Computed values

formula	symmetry	system	theory	mean isomer shift δ with respect to metallic ruthenium [mm/s]
TaRu₂P	Pnma, orthorhombic	99Ru Mössbauer effect	r²SCAN	-0.15